## Rb2Zn5Sb4 (space group Cmcm)
r2SCAN+rVV10 results
average volume of rubidium atoms by Bader partitioning: 26.9 Å^3
average volume of zinc atoms by Bader partitioning: 17.6 Å^3
average volume of antimony atoms by Bader partitioning: 36.6 Å^3